First-principles data

crystal	symmetry	functional	remark	magnetic moment per atom [μB/atom]
Ni₄ZnNa₃O₈	P2/m	DFT-r2SCAN	the magnetic order is undecided	0.00
Al₃MoTi₄	R-3m	DFT-PBE	-	0.00
NaNO2	Pmmn	DFT-r2SCAN	-	0.00
MoNb₂Ti	Immm	DFT-r2SCAN	-	0.00